Simulation summary

PET-OMAD-S+D3(BJ) (machine-learned potential) gives In2GaAsSb2 (Imm2) (+2.25% uniaxial strain along [010]) a volume of 29.4 Å³/atom.

LDA predicts that InGaO3 (R32) (remark: doubtful) has a hole mass (harmonic mean over directions) of 2.039 m_e.

PBE gives RbCs (#123) (+3% biaxial strain in the (100) plane) a volume of 108.3 Å³/atom.

PBE predicts that MoTiN2 (#187) has a density of states within about 0.2 eV of the Fermi level of 0.601 states/eV per atom and a mean Fermi velocity of 2.511 10⁵ m/s.